r2SCAN with a full core hole run on amorphous 1:4:1 indium-gallium-zinc oxide, O atom (neighbours Ga at 1.86 Å (which has 4 O), In at 2.05 Å (5 O), In at 2.16 Å (5 O)), defect-free, quenched sample 7, 1 eV broadening, energy scale calibrated to ZnO's measured peak (remark: such values missed their lab check; a learned potential made the glass) finished: oxygen K-edge XAS onset (0.25 Mb cross-section threshold) = 531.85 eV, normalized first moment of the O K-edge XAS spectrum over 528–548 eV = 538.53 eV, photon energy of the 1st of 4 absorption maxima at the oxygen K edge = 532.9 eV, O K-edge NEXAFS peak energy (2nd peak out of 4) = 534.8 eV, O K-edge photoabsorption peak location (no. 3 of 4) = 536.7 eV, energy position of peak 4 of 4 in the O K-edge X-ray absorption near-edge structure = 546.9 eV
r2SCAN+rVV10 run on Ru(0001), with a full layer of H in fcc hollows, surface Ru atom (bonded to 3 H and 9 Ru, and to Al of the adsorbate; level with the adsorbate-free surface's top heavy atom) beside intact adsorbed AlH3(NMe3), coverage 0.99 per nm² finished: shortest Ru–H bond length = 1.84 Å, longest Ru–H bond length = 1.88 Å, minimum Ru–Ru bond length = 2.62 Å, length of the longest ruthenium–ruthenium bond = 2.76 Å, length of the Ru-Al bond to the adsorbed species = 2.71 Å
DD-r2SCAN run on wurtzite ZnO, Bi substitutional on Zn, net spin 1 μB at charge +2 and 0 μB at charge +1 (remark: such values missed their lab check) finished: luminescence band width at 0 K for capture of an electron by the defect with charge +2 = 0.46 eV
BEEF-vdW on rev-vdW-DF2 geometries run on bare hexagonal La2O3(0001), ordered monolayer of the sulfonic acid C8H18O3S (R-SO3H → RSO3* + H*, R = octyl, H* on a surface anion), 3.74 molecules per nm², 2 per cell (remark: not checked against measurements; includes a rearrangement of the surface) finished: energy of reaction per attached molecule starting from the unfunctionalised substrate and the gas (negative if downhill) = -2.72 eV
HSE06 on r2SCAN geometries run on a-Ga-Zn-O (cation ratio Ga:Zn = 5:1), Ga atom (bonded to 4 O; 3.96 Å from the defect) at an O vacancy holding two H (charge +2; as one H on metal and a hydroxyl; the missing O was bonded to 2 Ga and 1 Zn; nearest metals Ga at 1.8 Å, Ga at 2.1 Å, Zn at 2.5 Å, Ga at 2.9 Å and Ga at 3.1 Å) (remark: such values missed their lab check; a learned potential made the glass) finished: C_Q(⁷¹Ga) = 10.6 MHz
rev-vdW-DF2//r2SCAN+rVV10 run on otherwise adsorbate-free InN(10-10) surface, reaction Ga(CH3)2* → GaCH3* + CH3* (decomposition of an adsorbed fragment; the group's CH3 moves to a surface In atom that is three or more bonds from its site, and its Ga atom bonds to a surface N atom that is two bonds from its site) at two bonded surface atoms (In-H and N-Ga(CH3)2), 1.61 nm² cell (remark: r2SCAN+rVV10 missed its lab check on barriers) finished: ΔE‡ = 0.46 eV, barrier for the reverse reaction = 0.54 eV
RPBE//r2SCAN+rVV10 run on GaF3(01-12) surface at a six-coordinate site, reaction Ga(NMe2)* + F* + Ga(NMe2)3(g) → Ga(NMe2)2* + GaF(NMe2)2(g) at a top Ga atom (originally bonded to 6 F), 2.01 nm² cell (remark: not checked against measurements; a state may be metastable) finished: reaction energy of the ligand's uptake = 0.23 eV
LAK on r2SCAN geometries run on a-In-Zn-O (cation ratio In:Zn = 1:1), O atom (bonded to 2 In and 2 Zn at 1.97 to 2.25 Å), defect-free, quenched sample 6 (remark: such values missed their lab check; a learned potential made the glass) finished: ¹⁷O quadrupole coupling constant (C_Q) = -1.36 MHz
r2SCAN+rVV10 run on initially bare GaN(10-10), after replacing 3.0 N per nm² by 3 Br each, 0.99 nm² cell (remark: a rebuilt layer, which a real surface needn't reach) finished: valence band maximum of the slab's upper half relative to vacuum = -6.29 eV, conduction band minimum of the slab's upper half relative to vacuum = -3.87 eV
r²SCAN run on Al8SbAs7 (F-43m), H on As's site, an ordered alloy, on the 24g site with 4 Al neighbours at a mean 2.47 Å finished: H–Al nearest-neighbour bond length for charge +2 = 1.84 Å, distance of the H atom from the lattice site, charge +2 = 1.13 Å, H–Al nearest-neighbour bond length for charge 0 = 1.89 Å, distance of the H atom from the lattice site, charge 0 = 1.33 Å, H–Al nearest-neighbour bond length for charge -1 = 1.62 Å, distance of the H atom from the lattice site, charge -1 = 1.23 Å
r2SCAN+rVV10 run on (110) surface of non-polar orthorhombic (Pbcn) Hf0.5Zr0.5O2, with water at a chemical potential of -1.0 eV from a free molecule's energy at 0 K, lowest termination found (remark: not checked against measurements) finished: water coverage = 5.1 H2O per nm²
transition-state theory on RPBE//r2SCAN+rVV10 run on a-SiO2 surface with an areal OH density of 4.1 × 10¹⁴ cm⁻², reaction O-H* + O-Pd(hfac)* → (O)2Pd* + Hhfac (later ligand exchange; following O-H* + Pd(hfac)2 → O-Pd(hfac)* + Hhfac; the grafted Pd is bonded to one O and one OH of the surface), 1.45 nm² cell (remark: r2SCAN+rVV10 missed its lab check on barriers; may be largely strain; one patch of a glass that a learned potential made; the products lie above the transition state) finished: lg k (k in s⁻¹) from the initial state at 100 °C = -8.9, lg k (k in s⁻¹) from the initial state at 200 °C = -4.3, lg k (k in s⁻¹) from the initial state at 300 °C = -1.3, lg k (k in s⁻¹) from the initial state at 400 °C = 0.8